Computed values

oxidation of the Si-Si bond in the silicon cluster model Si(SiH3)F2-SiH3 by H2O2 in aqueous solution, etchant 1 mol dm⁻³, 1 additional explicit solvent water, stepwise oxidation; ωB97M-V/C-PCM//B3LYP-D4 (remark: this method missed its lab check; the change with temperature is unreliable); log10 of the Eyring rate per bond in s⁻¹ (80 °C, 1 mol/L of etchant): -5.9
cleavage of the Si–O bond by aqueous HF2⁻ in the Si(OH)2F-OSi(OH)3 cluster model of SiO2, no added explicit waters, c(etchant) = 1 mol dm⁻³, via an associative pathway; r2SCAN-D4/SMD//B3LYP-D4 (remark: this method missed its lab check; the change with temperature is unreliable; with so few waters the barrier may be far off); log10 of the Eyring rate per bond in s⁻¹ (80 °C, 1 mol/L of etchant): 7.3
acid hydrolysis of the Si-C bond of SiF3-CH2Cl by H3O⁺ in water (cluster model of an as-deposited or plasma-treated low-k film), with 3 extra explicit water molecules and 1 M etchant, via an associative route; PBE0-D3(BJ)/SMD//B3LYP-D4 (remark: this method missed its lab check; the change with temperature is unreliable; probably too high, as the hydronium must stay beside the bond); log10 of the Eyring rate per bond in s⁻¹ (80 °C, 1 mol/L of etchant): -14.6; log10 of the Eyring rate per bond in s⁻¹ (160 °C, 1 mol/L of etchant): -11.5
cleavage of the Si–Ge bond by HF in water for the SiH2(GeH3)-GeH3 cluster model of SiGe, no additional explicit waters, 1 M etchant, direct pathway without adduct formation; PBE0-D3(BJ)/SMD//B3LYP-D4 (remark: this method missed its lab check; the change with temperature is unreliable; ωB97M-V's barriers for Ge and SiGe are far above those from measured etch rates); log10 of the Eyring rate per bond in s⁻¹ (80 °C, 1 mol/L of etchant): -15.6
aqueous etch step in which OH⁻ breaks the Si-O bond of the Al-silicate cluster SiF3-OAl(OH)2(H2O), with 3 extra explicit water molecules and 1 M etchant, via an associative route; r2SCAN-D4/SMD//B3LYP-D4 (remark: this method missed its lab check; the change with temperature is unreliable; rough, as its top isn't a saddle; the metal has fewer neighbors than in many solids, so may react far more easily than its film; the metal may hold too few waters; forms with a further bridge, which can be much lower, were left out); log10 of the Eyring rate per bond in s⁻¹ (80 °C, 1 mol/L of etchant): 8.2
cleavage of the In–O bond by HF in water for the InCl2(H2O)-OIn(OH)2(H2O) cluster model of In2O3, 3 additional explicit water molecules, 1 M etchant, pathway in which the metal first binds the incoming group; PBE0-D3(BJ)/SMD//B3LYP-D4 (remark: this method missed its lab check; the change with temperature is unreliable; the metal has fewer neighbors than in many solids, so may react far more easily than its film; the metal may hold too few waters; ωB97M-V's barriers on metals are below measured ones; forms with a further bridge, which can be much lower, were left out); log10 of the Eyring rate per bond in s⁻¹ (80 °C, 1 mol/L of etchant): 8.5
Ge–Ge bond oxidation in Ge(GeH3)3-GeH3 (a germanium cluster model) by H2O2 in aqueous solution, 3 additional explicit water molecules, 1 M etchant, single-step oxidation; ωB97M-V/C-PCM//B3LYP-D4 (remark: this method missed its lab check; the change with temperature is unreliable; ωB97M-V's barriers for Ge and SiGe are far above those from measured etch rates); log10 of the Eyring rate per bond in s⁻¹ (80 °C, 1 mol/L of etchant): -15.3
Si-O bond-breaking step in wet etching of SiO2 (modeled by the Si(OSiH3)(OH)2-OSiH3 cluster) by liquid water, no added explicit waters, c(etchant) = 1 mol dm⁻³, via an associative pathway; ωB97M-V/C-PCM//B3LYP-D4 (remark: this method missed its lab check; the change with temperature is unreliable); log10 of the Eyring rate per bond in s⁻¹ (80 °C, in pure water): -9.0; log10 of the Eyring rate per bond in s⁻¹ (160 °C, in pure water): -6.0
reaction Ge(GeH3)(OH)2-GeH3 + OH⁻ (Ge-Ge cleavage, aqueous, Ge cluster model), with 4 extra explicit water molecules and 1 M etchant, via an associative route; PBE0-D3(BJ)/SMD//B3LYP-D4 (remark: this method missed its lab check; the change with temperature is unreliable; ωB97M-V's barriers for Ge and SiGe are far above those from measured etch rates); log10 of the Eyring rate per bond in s⁻¹ (80 °C, 1 mol/L of etchant): 1.3
aqueous cleavage of the Si-N bond of Si(SiH3)3-NHSiH3 (a cluster model of silicon-rich nitride) by water (helped by H3PO4), 3 extra explicit H2O, [etchant] = 1 M, direct route, no adduct; r2SCAN-D4/SMD//B3LYP-D4 (remark: this method missed its lab check; the change with temperature is unreliable; ωB97M-V's Si-N barriers are far below those from measured etch rates); log10 of the Eyring rate per bond in s⁻¹ (80 °C, 1 mol/L of etchant): 4.8; log10 of the Eyring rate per bond in s⁻¹ (160 °C, 1 mol/L of etchant): 4.4
Si–N scission of a water-solvated silicon nitride cluster (Si(NH2)3-NHSi(OH)3) by HF in combination with the H3O⁺ cation, associative reaction path, 1 M etchant as a preformed complex, 3 added explicit waters; LC-ωPBE-D3(BJ)/SMD//B3LYP-D4 (remark: this method missed its lab check; the change with temperature is unreliable; probably overstates the barrier, as another protonated group would leave first; ωB97M-V's Si-N barriers are far below those from measured etch rates); log10 of the Eyring rate per bond in s⁻¹ (80 °C, 1 mol/L of preassociated etchant): 4.4
the aqueous cleavage of the Si-N bond of Si(NHSiH3)(NH2)2-NHSiH3 (a cluster model of silicon nitride) by HF2⁻ with NH4⁺, 3 further explicit waters, etchant at 1 mol/L, its parts already together, associative path; r2SCAN-D4/SMD//B3LYP-D4 (remark: this method missed its lab check; the change with temperature is unreliable; probably overstates the barrier, as another protonated group would leave first; ωB97M-V's Si-N barriers are far below those from measured etch rates); log10 of the Eyring rate per bond in s⁻¹ (80 °C, 1 mol/L of preassociated etchant): 5.9
the aqueous oxidation of the Ge-H bond of GeH3-H by H2O2 with HCl, 3 further explicit waters, etchant at 1 mol/L, its parts already together, one-step oxidation; LC-ωPBE-D3(BJ)/SMD//B3LYP-D4 (remark: this method missed its lab check; the change with temperature is unreliable; B3LYP-D4 and ωB97M-V disagree, so the saddle may be misplaced; ωB97M-V's barriers for Ge and SiGe are far above those from measured etch rates); log10 of the Eyring rate per bond in s⁻¹ (80 °C, 1 mol/L of preassociated etchant): -10.9
aqueous cleavage of the Si-O bond of Si(OH)3-OH by water (helped by NH4⁺), with 3 extra explicit water molecules and 1 M etchant, via an associative route; DLPNO-CCSD(T)/CBS//B3LYP-D4 plus ωB97M-V/SMD solvation (remark: this method missed its lab check; the change with temperature is unreliable); log10 of the Eyring rate per bond in s⁻¹ (80 °C, 1 mol/L of etchant): -3.7
the aqueous cleavage of the Hf-O bond of Hf(OH)3-OAl(OH)2(H2O) (a cluster model of doped or mixed HfO2) by water, 3 further explicit waters, in pure water, hydrolysis; ωB97M-V/C-PCM//B3LYP-D4 (remark: this method missed its lab check; the change with temperature is unreliable; the metal has fewer neighbors than in many solids, so may react far more easily than its film; the metal may hold too few waters; ωB97M-V's barriers on metals are below measured ones; forms with a further bridge, which can be much lower, were left out); log10 of the Eyring rate per bond in s⁻¹ (80 °C, in pure water): 2.8; log10 of the Eyring rate per bond in s⁻¹ (160 °C, in pure water): 4.3
bond-breaking attack by aqueous F⁻ on the Si–O bond of the Al-silicate model cluster SiF3–OAl(OH)2(H2O), with 3 extra explicit water molecules and 1 M etchant, via an associative route; ωB97M-V/C-PCM//B3LYP-D4 (remark: this method missed its lab check; the change with temperature is unreliable; the metal has fewer neighbors than in many solids, so may react far more easily than its film; the metal may hold too few waters; forms with a further bridge, which can be much lower, were left out); log10 of the Eyring rate per bond in s⁻¹ (80 °C, 1 mol/L of etchant): 8.2